DFT results

hexagonal Hf₅CuSb₃ (space group P6₃/mcm), r2SCAN-relaxed structure
functional: HSE06 + Boltzmann transport with a constant mean free path
remark: the same calculation in r2SCAN missed its lab check; so anisotropic that a polycrystal's value can lie far from the mean
initial slope dρ_H/dB of the ordinary Hall resistivity for B ∥ a at 295 K (negative if electron-like): 3.36 ×10⁻¹⁰ m³/C
normal Hall coefficient at 295 K in a weak magnetic field parallel to c (negative for n-type conduction): -20.6 ×10⁻¹⁰ m³/C
direction-averaged initial slope dρ_H/dB of the ordinary Hall resistivity at 295 K (negative if electron-like): -4.62 ×10⁻¹⁰ m³/C